DFT results

Ga₃ZnCa (I4̄m2)
functional: PET-OMAD-S (machine-learned potential)
compression modulus: 58 GPa